compound; symmetry; system; functional; remark; result; experiment
Mg5Zn3O8; F222; neutral F interstitial, 32-atom cell; PBEsol; doubtful; theoretical maximum gap around the Fermi energy 1.619 eV; -
triclinic SiO2; P1, triclinic; Be substitutional on Si (site 2 of 4), 1-in-8 replacement; PBEsol; -; "cell spin magnetic moment 2 μ_B; maximum site-projected spin moment 0.436 μ_B"; -
rhombohedral ZnCd4S4Te; R3m, rhombohedral; -; PBEsol; -; lowest ω_opt(Γ) (< 0 if imaginary) 21.36 cm-1; -
orthorhombic W4Nb3Ta; Pmmm, orthorhombic; -; MACE-MPA-0 (machine-learned potential); -; bulk modulus B0 278 GPa; -
Cs2Hg3Ge2S8; P-1; (001) surface, 8.5 Å film; LDA; doubtful: it includes the strain energy of another functional's geometry; specific surface energy 0.43 J/m²; -
zinc-blende GaN; F-43m, cubic; -; r2SCAN+D3(BJ); -; "theoretical maximum gap around the Fermi energy 2.227 eV; theoretical occupied-unoccupied gap 2.227 eV"; band gap 3.3 eV (zincblende, 0 K, direct)
Pb4SSe2Te; C2/m; (001) surface, 7.1 Å film; PET-MAD-S 1.6 (machine-learned potential); doubtful: the cell's symmetry or starting geometry may have kept it from a lower structure; specific surface energy 0.62 J/m²; -
monoclinic Al4GaN5; Cm, monoclinic; neutral vacancy on the N sublattice (site 2 of 5), 50-atom cell, μi = μi(pure element); r2SCAN; -; E_form 5.13 eV; -
epsilon-VPO5; Cc; Ge substituting for P, 1 in 4; PBEsol; -; ΔE_sub 4.64 eV; -
trigonal In4N3P; P3m1, trigonal; neutral vacancy on the In sublattice (site 4 of 4), 32-atom simulation cell; r2SCAN; -; N(E) within ~0.4 eV of EF 0.253 states/eV per atom; -
Ca3Ag2Ge4; C2/m; Ga substituting for Ge (3-fold site), 1 in 12; PBEsol; -; N(E) within ~0.4 eV of EF 0.386 states/eV per atom; -
YWAs3; P21/m; -; MS-B86bl; -; V/N 30.5 A^3/atom; -
(110) tetragonal Hf3Mg5 surface; P4/mmm, tetragonal; film 6.6 angstroms in thickness; HSEsol; -; N(E) within ~0.2 eV of EF 0.634 states/eV per atom; -
TaCu2Al; P4mm; (110) surface, 8.0 Å film; r2SCAN; -; "average nearest-neighbour interatomic distance 2.524 Å; slab thickness between the outermost nuclei 6.172 Å; minimum atomic pair distance r_min 2.446 Å"; -
(10-11) hexagonal SrAs2O6 surface; P63/mcm, hexagonal; film 3.9 angstroms in thickness; r2SCAN+D3(BJ); -; specific surface energy 0.83 J/m²; -
(100) orthorhombic AlIr2Mg2 surface; Immm, orthorhombic; film 5.8 angstroms in thickness; optPBE-vdW; -; N(E) within ~0.2 eV of EF 0.846 states/eV per atom; -
Pb4CdTe5; C2/m; -; PBEsol; doubtful: it relaxed to a cell whose proportions differ from the given one's by over 8%; V/N 32.0 A^3/atom; -
triclinic Sn2Ge2SSe7; P1, triclinic; Al substitutional on Ge (next to 6 Se), 1-in-4 replacement; rVV10; doubtful: it relaxed to a cell whose proportions differ from the given one's by over 8%; ΔE_sub -1.37 eV; -
tetragonal Cu3AuCa2Ge4; P-4m2, tetragonal; -; LDA; -; N(E) within ~0.4 eV of EF 0.383 states/eV per atom; -
In2SeS; P2/m; -; PET-OMAD-S (machine-learned potential); -; "Hill-averaged shear modulus GH 17.96 GPa; Hill-averaged Young's modulus 44.98 GPa; Hill-averaged Poisson ratio 0.252; polycrystalline P-wave velocity 3.053 km/s; transverse wave speed cT in a polycrystalline solid 1.758 km/s; elastic Debye temperature θD 200.6 K"; -
trigonal WTaSe3Te; P3m1, trigonal; Sb substitutional on Ta (next to 3 Se and 3 Te), 1-in-8 replacement; r2SCAN+rVV10; -; "length of lattice vector a 3.438 Å; c-axis lattice parameter 26.71 Å; average bond length at the dopant site (6 nearest neighbors) 2.866 Å; change in average atomic volume 0.851 %"; -
tetragonal ZnMgS2; P-4m2, tetragonal; In substitutional on Zn, 1-in-8 replacement; r2SCAN; -; "cell spin magnetic moment 0.995 μ_B; maximum site-projected spin moment 0.255 μ_B"; -
ZrSHBr; -; neutral vacancy on the Br sublattice in a sheet, 48-atom simulation cell; LDA; doubtful; ionization potential 6.18 eV; -
cubic SnAg4La; F-43m, cubic; -; r2SCAN; -; N(E) within ~0.4 eV of EF 0.501 states/eV per atom; -